First-principles data

MgO(100) surface without adsorbates, one impact of a neutral 15 eV Ar atom, incident along the normal, aimed at a point 0.1 Å from the middle of the widest gap between the top atoms, on a line that passes 1.40 Å from O at the top and 1.45 Å from Mg at the top, slab at 0 K, depths below the host's highest atom, negative above it | r²SCAN molecular dynamics (remark: one trajectory, not a mean) | depth of the projectile (at 1.3 fs): -3.79 Å | depth of the projectile (at 8.9 fs): -3.14 Å | depth of the projectile (at 16.6 fs): -2.49 Å | depth of the projectile (at 24.4 fs): -1.84 Å | depth of the projectile (at 33.3 fs): -1.21 Å | depth of the projectile (at 35.6 fs): -1.09 Å
β-Si<sub>3</sub>N<sub>4</sub>(0001) with surface densities of 6.0 nm⁻² for NH<sub>2</sub> and 6.0 nm⁻² for NH, band of the Si-N stretch of NH2 bonded to Si (mixed with the motion of the slab's own bonds; one mode per cell) at the reacting site after the step N-HfCl2(NH2)* + NH3 → N-HfCl(NH2)2* + HCl (earlier: HfCl4 binds at N-H and loses Cl as HCl, then NH3 replaces the grafted group's Cl with NH2, releasing HCl), 1.5 nm² cell | r²SCAN+rVV10 (remark: such values missed their lab check in r2SCAN+rVV10; the product may have lower forms; less sure, as it couples to atoms that were held) | harmonic wavenumber: 826 cm-1 | harmonic wavenumber with D in place of H: 795 cm-1
gaseous TaCl3(OMe), name: trichloro(methoxo)tantalum | binary-encounter-Bethe (BEB) theory on G0W0 levels//ωB97X-D3(BJ) (remark: not checked against measurements) | total electron-impact ionization cross section at 8 eV: 0.0943 Å² | total electron-impact ionization cross section at 10 eV: 0.340 Å² | total electron-impact ionization cross section at 12 eV: 0.672 Å² | total electron-impact ionization cross section at 15 eV: 3.12 Å² | total electron-impact ionization cross section at 20 eV: 7.74 Å² | total electron-impact ionization cross section at 30 eV: 13.9 Å²
m-HfO<sub>2</sub>, substitutional Zr impurity at the Hf site complexed with a substitutional Zr impurity at the Hf site, net spin 0 μB at charge 0 and 1 μB at charge -1 | HSE06 (remark: the host also self-traps holes; such energies were too low in their lab check) | vertical emission energy if radiative (hole capture at charge -1): 4.57 eV
bare (111) face of Cu<sub>2</sub>O, surface O atom (bonded to Cu, and to C and Al of the adsorbate; 0.7 Å above the adsorbate-free surface's top heavy atom) beside reacted AlMe3 (split into CH3Al (on O), CH3 (on O) and CH3CuO (with CuO from the slab, with no bond to the surface)), coverage 0.81 per nm² | PBEsol ΔSCF on r²SCAN+rVV10 geometries (remark: its lab check passed, but had no case like this; another termination may be more stable; the surface is metastable, as it has a lower form; includes a rearrangement of the slab; other products may be lower) | core-level O 1s binding energy (from the vacuum level of the adsorbate-free surface, calibrated to one measured line): 536.96 eV | core-level O 1s binding-energy shift (relative to the substrate's own line): 0.95 eV
cubic C (#227), N at a substitutional site complexed with Al at a substitutional site, in its lowest form at each charge | DD-r²SCAN | relaxation volume (charge +1, Fermi level at the valence band top): 9.3 Å³ | relaxation volume (charge +1, Fermi level at the conduction band bottom): 10.2 Å³ | slope of the formation energy with tensile biaxial strain in the (001) plane (charge +1, Fermi level at the valence band top, minimum over orientations): -524 meV/% | slope of the formation energy with tensile biaxial strain in the (001) plane (charge +1, Fermi level at the valence band top, maximum over orientations): -471 meV/% | slope of the formation energy with tensile strain under uniaxial stress along [110] (charge +1, Fermi level at the valence band top, minimum over orientations): -282 meV/% | slope of the formation energy with tensile strain under uniaxial stress along [110] (charge +1, Fermi level at the valence band top, maximum over orientations): -212 meV/%
theta-Al<sub>2</sub>O<sub>3</sub>, Al vacancy, on the Al site with 4 O neighbours at a mean 1.77 Å, net spin 2 μB at charge -1 and 1 μB at charge -2, in a metastable form at charge -1 | DD-r²SCAN | mass-weighted displacement ΔQ between the charge states (-1/-2): 1.62 amu^½ Å | largest displacement of an atom between the charge states (-1/-2): 0.14 Å
bilayer of PtSSe (S-Pt-Se from the bottom) in AbC AbC stacking, sites lettered from the bottom, anions in capitals | LDA (remark: not checked against measurements) | interlayer spacing between the facing atomic planes: 2.264 Å | electrostatic potential step (vacuum above minus below): 1019.7 mV | interlayer shear mode of rigid layers: 37.2 cm-1 | interlayer breathing mode of rigid layers: 37.2 cm-1
rutile SnO2 (P42/mnm), Mn on Sn's site, charge +1, spin 2, about C2v symmetry, nucleus: Sn with 6 O at 2.02 to 2.25 Å, 3.94 Å from the atom with the most spin, mean of 2 alike | HSE06 | net spin on the atom (in its Voronoi cell): -0.005 electrons | net s spin on the atom (in its PAW sphere): -0.002 electrons | net p spin on the atom (in its PAW sphere): -0.005 electrons | net d spin on the atom (in its PAW sphere): -0.003 electrons | net f spin on the atom (in its PAW sphere): 0.001 electrons
one adsorbed tin atom at a step with a triangular microfacet (B type) on the (0001) surface of zinc | transition-state theory on PBEsol with r²SCAN+rVV10's prefactor (remark: the same calculation in r2SCAN+rVV10 missed its lab check on barriers; only a scale, as the barrier is under 3 kT) | rate per path of hopping along the step's foot (400 °C): 7.1e+10 s⁻¹
diamond cubic Si (Fd-3m), B on Si's site next to N on Si's site, net spin 0 μB at charge 0 and 1 μB at charge -1 | HISS (remark: this method missed its lab check) | transition level above valence band (0/-1): 1.21 eV | transition level below conduction band (0/-1): 0.21 eV
zinc-blende InP, substitutional Pt impurity at the In site, net spin 2 μB at charge +1 and 3 μB at charge 0 | DD-r²SCAN (remark: the spin is unsure; from an extrapolated curve; such barriers missed their lab check, and real ones can be far lower) | classical capture barrier from the configuration-coordinate curves (hole capture at charge 0): 0.12 eV
α-cristobalite SiO2(101) with 4.9 single silanols per nm², band of the Si-O stretch of OH bonded to Si (mixed with the bend of OH bonded to Si; motion of the slab's own bonds; 5 modes per cell) at the reacting site after the step Ta-O-H* + HfCl4 → Ta-O-HfCl3* + HCl (earlier: TaCl5 binds at O-H and loses Cl as HCl, then H2O replaces the grafted group's Cl with OH, releasing HCl (four times)), 1.6 nm² cell | PBEsol (remark: not checked against measurements; the product may have lower forms) | infrared intensity (per cell, field normal to the surface): 200 km/mol
bare Mo(110), band of the rock of CH2 bonded to C and Zn (one mode per cell) at the reacting site after the step ZnEt2 → ZnEt* + Et*, 1.1 nm² cell | r²SCAN+rVV10 (remark: such values missed their lab check in r2SCAN+rVV10; the product may have lower forms) | harmonic wavenumber: 581 cm-1 | harmonic wavenumber with D in place of H: 438 cm-1
rutile TiO2 (P42/mnm), Al on Ti's site next to Mg on Ti's site, charge 0, spin 1/2, about C1 symmetry, nucleus: O with 1 Ti at 1.80 Å, 1 Al at 1.85 Å and 1 Mg at 2.04 Å, 2.5 Å from the atom with the most spin | HSE06 (remark: a lower, rearranged state exists) | isotropic ¹⁷O hyperfine coupling a: 1.86 MHz | axial ¹⁷O hyperfine coupling b (A∥ = a + 2b): -5.19 MHz | quadrupole coupling eQVzz/h of ¹⁷O: 1.68 MHz | field-gradient asymmetry η: 0.49 | net spin on the atom (in its Voronoi cell): 0.030 electrons | net p spin on the atom (in its PAW sphere): 0.027 electrons
bare W(100), one impact of a neutral 25 eV He atom, incident along the normal, on a line that passes 0.90 Å from W at the top and 1.31 Å from W 1.5 Å below the top, slab at 0 K | r²SCAN+rVV10 on r²SCAN geometries (remark: not checked against measurements; one trajectory, not a mean) | lasting energy change (of the relaxed slab holding the He and whatever left it, at rest, over the untouched slab and the free projectile): 6.20 eV